Within ωB97M-V/C-PCM//B3LYP-D4, the aqueous cleavage of the Si-O bond of Si(OH)2-O in the ring Si(OH)2O(SiH2O)4 (a cluster model of SiO2) by HF with H3O⁺ (3 further explicit waters, etchant at 1 mol/L, its parts already together, an alternative to the lowest path found, associative path) (remark: this method missed its lab check) is found to have a Gibbs energy barrier at 25 °C (largest rise from the reactants or any minimum reached first) of 72.5 kJ/mol.
the reactant complex (RC) of Al(CH₃)₃(g) + cyclo[OSiH₂OSiH₂OSiH₂](g) → Al(OSiH₂OSiH₂OSiH₂CH₃)(CH₃)₂(g) (singlet; second reactant: a molecular model of a siloxane ring of three Si; surface modeled: silica) was studied in ωB97M-V//ωB97X-D3(BJ) (remark: not checked against measurements), where its enthalpy at 298 K relative to the separated reactants equals -59.4 kJ/mol.
Within scalar-relativistic r²SCAN, the isolated neutral Co–Xe diatomic system (energetically most favorable electronic state identified) is found to have a highest occupied orbital energy (0.7 Å apart) of -2.13 eV, a highest occupied orbital energy (0.8 Å apart) of -3.58 eV, a highest occupied orbital energy (0.9 Å apart) of -4.26 eV, a highest occupied orbital energy (1 Å apart) of -4.49 eV, a highest occupied orbital energy (1.1 Å apart) of -5.09 eV and a highest occupied orbital energy (1.2 Å apart) of -5.73 eV.
A Zn atom (bonded to 4 O; 2.59 Å from the defect) (the lower in coupling of 2 such) at interstitial H (charge -1; as a hydroxyl; nearest metals Zn at 2.6 Å, Zn at 2.6 Å, Ga at 2.6 Å, Ga at 2.6 Å and In at 2.9 Å) in amorphous In-Ga-Zn-O (In:Ga:Zn = 1:1:2) was studied in HSE06 on r²SCAN geometries (remark: such values missed their lab check; a learned potential made the glass; metals trap two of the electrons, and in HSE06 such forms are almost never as stable as charge +1; includes a lasting rearrangement of the glass; the sign means little, as η is near 1), where its quadrupole coupling C_Q of ⁶⁷Zn equals -24.5 MHz.
Decohesion at a (111) layer of beryllium atoms substituting for silicon in cubic silicon (space group Fd3̄m, no. 227) (1.95 Be atoms/nm² (1 per 4 primitive surface cells), charge-neutral supercell, cleaved between atomic layers 2.36 Å apart) was studied in DFT (r2SCAN) (remark: not checked against measurements; may depend on the slab's thickness; less certain, as the guest may lift the face's reconstruction), where its change in the relaxed work of separation per Be atom (its segregation energy from the crystal to the new surface, negative if it embrittles) equals -1.80 eV, its relative change in the relaxed work of separation (from the pure crystal's) equals -18.6 % and its relaxed work of separation (both faces together) equals 2.47 J/m².
A C atom (bonded to 3 H and N) of intact adsorbed HNEtMe on NiSi(010) (clean surface, Pnma indexing, b = shortest axis) (surface concentration Γ = 0.89 nm⁻²) was studied in r²SCAN+rVV10 (remark: the thin slab distorts; the surface is metastable, as it has a lower form), where its bond length C-H equals 1.09 Å, its bond length C-N equals 1.48 Å and its height above the adsorbate-free surface's top heavy atom equals 2.7 Å.
An H atom (neighbours In at 1.81 Å (which has 5 O), In at 1.88 Å (4 O); nearest O at 2.61 and 2.64 Å) at an O vacancy holding two H (charge 0; as two H on metals; the missing O was bonded to 4 In; nearest metals In at 2.1 Å, In at 2.2 Å, In at 2.3 Å, In at 2.3 Å and In at 3.4 Å) in amorphous In-Ga-Zn oxide (In:Ga:Zn = 10:1:1) was studied in DFT (r2SCAN) (remark: such values missed their lab check, which had only other elements; a learned potential made the glass), where its quadrupole coupling C_Q of ²H equals 0.074 MHz and its field-gradient asymmetry η equals 0.15.
Within hybrid DFT (HSE06), N_O in amorphous In-Ga-Zn-O (In:Ga:Zn = 1:3:2) (O site, originally CN = 3 with r(O–Ga) = 1.87, 1.87, 1.88 Å) (remark: a learned potential made the glass; not checked against measurements, and a related check on crystals missed; a single hole may be bound too weakly; one site in one model) is found to have an effective correlation energy U of 0.76 eV.
An O atom (bonded to 2 In and 1 Ga; 3.85 Å from the defect) at an O vacancy (charge 0; the missing O was bonded to 1 Ga and 2 Zn; nearest metals Ga at 1.6 Å, Zn at 1.6 Å, Zn at 2.8 Å, Zn at 3.0 Å and Zn at 3.3 Å) in amorphous In-Ga-Zn-O (In:Ga:Zn = 2:1:1) was studied in LAK on r²SCAN geometries (remark: such values missed their lab check; a learned potential made the glass), where its quadrupole coupling C_Q of ¹⁷O equals 4.66 MHz.
Mn substituting for Al at the (101)[010] symmetric tilt grain boundary in θ-CuAl2 (one solute atom per 0.92 nm²) was studied in RPBE (remark: not checked against measurements; a lower structure of the clean boundary exists), where its Rice-Wang change in the work of separation per solute atom (negative if embrittling) (solute at its most stable site on either fracture surface) equals 0.12 eV.
Al on Ga's site next to interstitial O in InGaZnO4 (space group P2/m) (with its cations ordered, in its lowest form at each charge) was studied in hybrid DFT (HSE06) (remark: the supercell may bias an open shell's anisotropy; not checked against measurements), where its lowest principal value of the elastic dipole (positive if it expands the crystal) (charge +1, Fermi level at the valence band top) equals 3.0 eV, its middle principal value of the elastic dipole (positive if it expands the crystal) (charge +1, Fermi level at the valence band top) equals 5.7 eV and its highest principal value of the elastic dipole (positive if it expands the crystal) (charge +1, Fermi level at the valence band top) equals 19.1 eV.
HfCl4 adsorbed on a full inhibitor layer of pentanenitrile (bound by BuCN → C5H8N* + ½ H2; 2.7 per nm²) on clean (110) surface of tungsten (simulation cell cross-section 1.48 nm²) was studied in transition-state theory on optB88-vdW//r²SCAN+rVV10 (remark: not checked against measurements; it binds more strongly between the inhibitors; rates may be too high at low temperature; with estimated vibrations), where its Arrhenius activation energy of molecular desorption (250 °C) equals 0.51 eV, its log10 of the rate constant of molecular desorption in s⁻¹ (150 °C) equals 10.4, its log10 of the rate constant of molecular desorption in s⁻¹ (250 °C) equals 11.5 and its log10 of the rate constant of molecular desorption in s⁻¹ (350 °C) equals 12.3.